Computed values

Q: What does transition-state theory on ωB97M-V//r2SCAN+rVV10 give for the reaction OH* + nPrCOOH → C4H7O2* + H2O (nPrCOOH = butanoic acid) on methylated amorphous SiO2 with 2.8 Si-CH3/nm² and 1.4 OH/nm² (model of SiOCH) (cell footprint 1.45 nm², gas pressure set to 10 Pa) (remark: r2SCAN+rVV10 missed its lab check on sticking probabilities; one patch of a glass that a learned potential made; the slab may have a lower form)?
A: The log10(r_net / s⁻¹) per site at 150 °C, competing reactions neglected is -0.8, the log10(r_net / s⁻¹) per site at 250 °C, competing reactions neglected is -1.0, the log10(r_net / s⁻¹) per site at 350 °C, competing reactions neglected is -1.1 and the log10(r_net / s⁻¹) per site at 450 °C, competing reactions neglected is -1.1.

Task: estimate the transition-state theory on HSE06-D3(BJ)//r2SCAN+rVV10 result for the reaction N-H* + Hf(MeCp)2Me(OMe) → N-Hf(MeCp)2(OMe)* + CH4 (Hf(MeCp)2Me(OMe) = methoxo(methyl)bis(methylcyclopentadienyl)hafnium) at a full inhibitor layer of butanal (bound by butanal → C4H8O*; 0.9 per nm²) on a-Si3N4 with an areal density of 4.3 per nm² for NH2 and 4.3 per nm² for NH (cell footprint 1.16 nm², gas pressure set to 10 Pa) (remark: not checked against measurements; its edge-sharing tetrahedra may be unusually reactive; one patch of a glass that a learned potential made; the slab has a lower form; with estimated vibrations).
Answer: log10(r_net / s⁻¹) per site at 150 °C, competing reactions neglected -2.5, log10(r_net / s⁻¹) per site at 250 °C, competing reactions neglected -2.8 and log10(r_net / s⁻¹) per site at 350 °C, competing reactions neglected -3.0

Q: What does transition-state theory on optB88-vdW//r2SCAN+rVV10 give for the reaction [C5H7O2]* + Hf(NMe2)4 → NMe2* + [C5H7O2]Hf(NMe2)3* (Hf(NMe2)4 = tetrakis(dimethylamido)hafnium) at a full inhibitor layer of acetylacetone (enol) (bound by Hacac → C5H7O2* + ½ H2; 3.4 per nm²), less one molecule per cell, on TiN(100) (clean surface) (cell footprint 1.78 nm², gas pressure set to 10 Pa) (remark: not checked against measurements; other bonds change too; the product can fall back, so it assumes a further step that takes 1 s; with estimated vibrations)?
A: The log10(r_net / s⁻¹) per site at 150 °C, competing reactions neglected is -17.0, the log10(r_net / s⁻¹) per site at 250 °C, competing reactions neglected is -16.7 and the log10(r_net / s⁻¹) per site at 350 °C, competing reactions neglected is -17.3.

Q: What does transition-state theory on HSE06-D3(BJ)//r2SCAN+rVV10 give for the reaction [C2H5S]* + HfCp(NMe2)3 → NMe2* + [C2H5S]Hf(C5H5)(NMe2)2 (HfCp(NMe2)3 = (cyclopentadienyl)tris(dimethylamido)hafnium) at a full inhibitor layer of ethanethiol (bound by EtSH + OH* → C2H5S* + H2O; 3.3 per nm²) on non-crystalline HfO2 with 6.7 surface OH groups per square nanometer (cell footprint 1.19 nm², gas pressure set to 10 Pa) (remark: not checked against measurements; an unconfirmed saddle; one patch of a glass that a learned potential made; the separated products may be too high; with estimated vibrations)?
A: The log10(r_net / s⁻¹) per site at 150 °C, competing reactions neglected is -9.7, the log10(r_net / s⁻¹) per site at 250 °C, competing reactions neglected is -8.7 and the log10(r_net / s⁻¹) per site at 350 °C, competing reactions neglected is -8.0.

Q: What does transition-state theory on optB88-vdW//r2SCAN+rVV10 give for the reaction GaMe3 → C3H8Ga* + H* (by C-H scission; GaMe3 = trimethylgallium) on Mo(110) (clean surface) (cell footprint 1.12 nm², gas pressure set to 10 Pa) (remark: r2SCAN+rVV10 missed its lab check on sticking probabilities; a lower, reacted state exists; assumes that the H is carried off; with estimated vibrations)?
A: The log10(r_net / s⁻¹) per site at 150 °C, competing reactions neglected is 4.4, the log10(r_net / s⁻¹) per site at 250 °C, competing reactions neglected is 4.3, the log10(r_net / s⁻¹) per site at 350 °C, competing reactions neglected is 4.3 and the log10(r_net / s⁻¹) per site at 450 °C, competing reactions neglected is 4.3.

Task: estimate the transition-state theory on optB88-vdW//r2SCAN+rVV10 result for the reaction HfCl4 → HfCl3* + Cl* on W(110) (clean surface) (cell footprint 1.13 nm², gas pressure set to 10 Pa) (remark: r2SCAN+rVV10 missed its lab check on sticking probabilities; other bonds change too; the product can fall back, so it assumes a further step that takes 1 s).
Answer: log10(r_net / s⁻¹) per site at 150 °C, competing reactions neglected -3.1, log10(r_net / s⁻¹) per site at 250 °C, competing reactions neglected -2.6, log10(r_net / s⁻¹) per site at 350 °C, competing reactions neglected -2.2 and log10(r_net / s⁻¹) per site at 450 °C, competing reactions neglected -2.0

Q: What does transition-state theory on r2SCAN+rVV10 give for the reaction Hf(OtBu)4 → Hf(OtBu)3* + OtBu* (Hf(OtBu)4 = tetrakis(tert-butoxo)hafnium) at a full inhibitor layer of bis(dimethylamino)dimethylsilane (bound by SiMe2(NMe2)2 → SiC6H17N2* + ½ H2; 1.9 per nm²) on Ru(0001) (clean surface) (cell footprint 1.57 nm², gas pressure set to 10 Pa) (remark: not checked against measurements; from a constrained structure, not a true saddle; the final products' energy is unknown; the inhibitors move aside, over an unknown barrier; with estimated vibrations)?
A: The log10(r_net / s⁻¹) per site at 150 °C, competing reactions neglected is -43.3, the log10(r_net / s⁻¹) per site at 250 °C, competing reactions neglected is -36.0 and the log10(r_net / s⁻¹) per site at 350 °C, competing reactions neglected is -31.1.

Q: What does transition-state theory on optB88-vdW//r2SCAN+rVV10 give for the reaction O-H* + MoCl5 → O-MoCl4* + HCl at a full inhibitor layer of butylphosphonic acid (bound by BuPO3H2 + OH* → PC4H10O3* + H2O; 5.4 per nm²), less one molecule per cell, on non-crystalline Al2O3 with 7.2 surface OH groups per square nanometer (cell footprint 1.11 nm², gas pressure set to 10 Pa) (remark: not checked against measurements; from a constrained structure, not a true saddle; one patch of a glass that a learned potential made; the reference layer relaxed to a lower form; the slab has a lower form; the true top may be higher; with estimated vibrations)?
A: The log10(r_net / s⁻¹) per site at 250 °C, competing reactions neglected is -14.9, the log10(r_net / s⁻¹) per site at 400 °C, competing reactions neglected is -12.1 and the log10(r_net / s⁻¹) per site at 550 °C, competing reactions neglected is -10.3.